DFT results

hybrid DFT (HSE06) gives K₂AgLiTeSe (I2₁2₁2₁, #24) a computed smallest direct gap of 2.078 eV, a shear modulus (Hill average) of 13.36 GPa, a Young's modulus (Hill average) of 33.81 GPa, a Poisson's ratio (Hill average) of 0.265, a longitudinal speed of sound in a polycrystal of 3.267 km/s and a transverse speed of sound in a polycrystal of 1.847 km/s.

hybrid DFT (HSE06) predicts that Li2Ta2SeS3 (P3m1) (+1.5% uniaxial strain along [1-100], other dimensions held) has a computed smallest direct gap of 1.630 eV.